[HSE] Na2AcYS4 [P2/m], at 4.5 GPa: cell volume per atom = 23 A^3/atom